Calculated properties

Task: estimate the BLYP result for antiperovskite GaMn3C (AFM, alternating (111) planes) (remark: doubtful: it includes the strain energy of another functional's geometry).
Answer: energy relative to the ferromagnetic start -10.02 meV per Mn atom

Q: What does PBE give for Li2MnF6 (lithium manganese fluoride) [P-31c] (spin-unpolarized)?
A: The energy relative to the ferromagnetic start is 1994 meV per Mn atom.

Task: estimate the LDA result for MnB4 (manganese boride) [Pnnm] (spin-unpolarized) (remark: doubtful: it includes the strain energy of another functional's geometry).
Answer: energy relative to the ferromagnetic start 3.60 meV per Mn atom

Task: estimate the PBE result for MnZnO2 (manganese zinc oxide) [P3m1] (AFM, alternating (0001) planes) (remark: doubtful: it includes the strain energy of another functional's geometry).
Answer: energy relative to the ferromagnetic start 1.24 meV per Mn atom

Task: estimate the PBE result for LaMnO3 (lanthanum manganese oxide) [R-3c] (spin-unpolarized) (remark: doubtful: it includes the strain energy of another functional's geometry).
Answer: energy relative to the ferromagnetic start 1221 meV per Mn atom

Task: estimate the WC result for MnSO4 [Cmcm] (spin-unpolarized) (remark: doubtful: it includes the strain energy of another functional's geometry).
Answer: energy relative to the ferromagnetic start 2130 meV per Mn atom

Q: What does PBEsol+U give for BaSrMn2O6 (barium strontium manganese oxide) [P-6m2] (AFM, alternating (0001) planes) (remark: doubtful: it includes the strain energy of another functional's geometry)?
A: The energy relative to the ferromagnetic start is -121.5 meV per Mn atom.

Q: What does PBE give for MnSbS2Br [C2/m] (spins alternating (001) planes) (remark: doubtful: it includes the strain energy of another functional's geometry)?
A: The energy relative to the ferromagnetic start is -32.83 meV per Mn atom.

Q: What does LDA give for Mn2SeTe [R3m] (AFM, alternating (0001) planes) (remark: doubtful: it includes the strain energy of another functional's geometry)?
A: The energy relative to the ferromagnetic start is -279.9 meV per Mn atom.

Q: What does optB86b-vdW give for ScMn6Sn6 intermetallic [P6/mmm] (AFM, alternating (0001) planes) (remark: doubtful: it includes the strain energy of another functional's geometry)?
A: The energy relative to the ferromagnetic start is 57.33 meV per Mn atom.

Q: What does PW91 give for D023 MnPd3 [I4/mmm] (spins alternating (110) planes) (remark: doubtful: it includes the strain energy of another functional's geometry)?
A: The energy relative to the ferromagnetic start is -19.99 meV per Mn atom.

Q: What does PBE give for LiAgMn2O4 (lithium silver manganese oxide) [P2/m] (spin-unpolarized) (remark: doubtful)?
A: The energy relative to the ferromagnetic start is 1177 meV per Mn atom.

Task: estimate the PBE result for Nb2MnB2 (niobium manganese boride) [P4/mbm] (spin-unpolarized) (remark: doubtful: it includes the strain energy of another functional's geometry).
Answer: energy relative to the ferromagnetic start 13.29 meV per Mn atom

Task: estimate the r2SCAN result for MgMnZnN3 (magnesium manganese zinc nitride) [Cc] (spin-unpolarized) (remark: doubtful: it includes the strain energy of another functional's geometry).
Answer: energy relative to the ferromagnetic start 660.4 meV per Mn atom

Q: What does LAK give for Mn2Sb (manganese antimonide) [P4/nmm] (spin-unpolarized) (remark: doubtful: it includes the strain energy of another functional's geometry)?
A: The energy relative to the ferromagnetic start is 1124 meV per Mn atom.

Q: What does PBE give for MgMn2Se4 [Fd-3m] (no spin) (remark: doubtful: it includes the strain energy of another functional's geometry)?
A: The energy relative to the ferromagnetic start is 786.0 meV per Mn atom.

Task: estimate the LDA result for MnSb2Se4 [C2/m] (no spin) (remark: doubtful: it includes the strain energy of another functional's geometry).
Answer: energy relative to the ferromagnetic start 792.3 meV per Mn atom

Q: What does r2SCAN give for LaMn2Ge2 (lanthanum manganese germanide) [I4/mmm] (spin-unpolarized) (remark: doubtful: it includes the strain energy of another functional's geometry)?
A: The energy relative to the ferromagnetic start is 855.0 meV per Mn atom.

Q: What does SCAN give for K6MnTe4 [P63mc] (no spin) (remark: doubtful: it includes the strain energy of another functional's geometry)?
A: The energy relative to the ferromagnetic start is 3721 meV per Mn atom.

Q: What does PBEsol+U give for MnSbO3 [C2/c] (AFM, alternating (100) planes) (remark: doubtful: it includes the strain energy of another functional's geometry)?
A: The energy relative to the ferromagnetic start is 78.18 meV per Mn atom.

Q: What does TPSS give for MnTe (manganese telluride) [Fm-3m] (AFM, alternating (001) planes) (remark: doubtful: it includes the strain energy of another functional's geometry)?
A: The energy relative to the ferromagnetic start is -29.30 meV per Mn atom.

Q: What does LAK give for Mn2GaAlSn2 [P4mm] (no spin) (remark: doubtful: it includes the strain energy of another functional's geometry)?
A: The energy relative to the ferromagnetic start is 1151 meV per Mn atom.

Task: estimate the RPBE result for YMn2Ge2C [P4/mmm] (spins alternating (001) planes) (remark: doubtful: it includes the strain energy of another functional's geometry).
Answer: energy relative to the ferromagnetic start 3.57 meV per Mn atom

Task: estimate the PBE result for defect chalcopyrite Ga2MnS4 (spin-unpolarized) (remark: doubtful: it includes the strain energy of another functional's geometry).
Answer: energy relative to the ferromagnetic start 2118 meV per Mn atom

Task: estimate the PBEsol result for ScMnSi (scandium manganese silicide) [P-62m] (spin-unpolarized).
Answer: energy relative to the ferromagnetic start 241.0 meV per Mn atom

Q: What does LDA (VWN) give for CaMn2Pb2 intermetallic [I4/mmm] (AFM, alternating (001) planes) (remark: doubtful: it includes the strain energy of another functional's geometry)?
A: The energy relative to the ferromagnetic start is -40.53 meV per Mn atom.

Task: estimate the r2SCAN result for Y2Mn2O7 (yttrium manganese oxide) [Fd-3m] (spin-unpolarized) (remark: doubtful: it includes the strain energy of another functional's geometry).
Answer: energy relative to the ferromagnetic start 2298 meV per Mn atom